First-principles data

molybdenum (Mo) (Im-3m), (100) cleavage with Nb replacing Mo atoms at the fracture plane, Nb coverage 2.52 atoms nm⁻² or 1 per 4 primitive 1×1 cells, no net cell charge, cleavage through a 1.58 Å interlayer gap / DFT (r2SCAN) (remark: this method missed its lab check; may be of another magnetic state; r2SCAN probably overstates the clean faces' magnetism) / change in relaxed work of separation per Nb atom (bulk-to-surface segregation energy, negative if embrittling): -0.10 eV / relative change in relaxed work of separation with respect to the pure crystal: -0.6 %
ruthenium (Ru) (P6_3/mmc), (0001) cleavage with Nb replacing Ru atoms at the fracture plane, Nb coverage 3.95 atoms nm⁻² or 1 per 4 primitive 1×1 cells, no net cell charge, cleavage through a 2.13 Å interlayer gap / PBEsol on rescaled r2SCAN geometries (remark: the same calculation in r2SCAN missed its lab check) / change in relaxed work of separation per Nb atom (bulk-to-surface segregation energy, negative if embrittling): -0.26 eV / relative change in relaxed work of separation with respect to the pure crystal: -2.7 %